With HSE06+D3, we obtain for IBrCl2 (No. 2) (at 8 GPa) a distance from Br to its farthest first-shell neighbor of 2.442 Å and a volume strain ε_V of -31.75 %.

Calculations on Al4BP4Sb (No. 160) (at 3 GPa) with SevenNet-l3i5 (machine-learned potential) yield a lowest optical phonon frequency at Γ (imaginary shown as negative) of 49.22 cm-1.

With WC, we obtain for SrMgPdSi2 (No. 22) a volume per atom of 19.4 Å^3/atom.

Calculations on SrBiSbSnO6 (No. 146) with HSE06 (remark: doubtful: it includes the strain energy of another functional's geometry) yield an enthalpy of mixing ΔH_mix from the R3 end members SrBi2SnO6 and SrSb2SnO6 of 45.22 meV atom⁻¹.

With r²SCAN, we obtain for MgRuO4 (No. 13) an average bond length from Ru to its 6 closest atoms of 1.905 Å.

With DD-r2SCANH, we obtain for YGaF6 (No. 225) (-1% biaxial strain in the (001) plane) a calculated E_gap of 13.18 eV.

With SevenNet-l3i5 (machine-learned potential), we obtain for Sm2SbO2 (No. 139) a volume per atom of 21.3 Å^3/atom.

Calculations on MgY2S3 (No. 164) with SCAN yield a mean density of states in a window of roughly ±0.2 eV centred on E_F of 0.280 states/eV per atom.